{"formula": "Mn on a Ni site at the Σ5 (210)[001] symmetric tilt grain boundary of CaF2-type NiSi2", "case": "Γ = 1/1.30 atoms/nm²", "xc": "r²SCAN", "remark": "not checked against measurements", "segregation energy from a substitutional site in bulk NiSi2 (negative if bound) (most stable site) [eV]": 0.16}
{"formula": "Ti substituting for Si at the coincidence interface of Si-terminated NiSi2(111) with O-terminated α-quartz SiO2(0001)", "case": "one solute atom per 0.88 nm², matched at 7:4 surface cells, rotated by 19.1°, SiO2 strained by 2.4% and 2.4%", "xc": "r²SCAN", "remark": "not checked against measurements; an idealized interface, with no sites tried inside the SiO2; the partner has distorted", "segregation energy from a substitutional site in bulk NiSi2 (negative if bound) (most stable site) [eV]": -0.42}
{"formula": "chlorine substituted for silicon at the coincidence interface between silicon-terminated NiSi2(111) and tantalum-terminated WC-structured TaN(0001)", "case": "substituting on the most compressed Si site, one solute atom per 0.88 nm², matched at 7:12 surface cells, rotated by 10.9°, TaN strained by -1% and -1%", "xc": "r²SCAN", "remark": "not checked against measurements; an idealized interface, with no sites tried inside the TaN; the solute relaxes over 1 Å off that site", "segregation energy from a substitutional site in bulk NiSi2 (negative if bound) [eV]": -0.54}
{"formula": "Cl substituting for Si at the metastable form of the coincidence interface of Si-terminated NiSi2(111) with N-terminated TiN(111)", "case": "on the most loosely packed Si site, 0.88 nm²/solute, 7:12 matched surface cells, rotated 10.9°, TiN strained by -2.8%/-2.8%", "xc": "r²SCAN", "remark": "not checked against measurements; an idealized interface, with no sites tried inside the TiN; the clean interface may be only metastable; the solute relaxes over 1 Å off that site", "segregation energy from a substitutional site in bulk NiSi2 (negative if bound) [eV]": -1.64}